When CuZn3 (I4/mmm, tetragonal) is calculated with PET-MAD-S 1.6 (machine-learned potential), the formation energy is -0.07 eV per atom. Measurements on CuZn3 (phase not stated) find a formation enthalpy of -0.0867 eV/atom (298 K).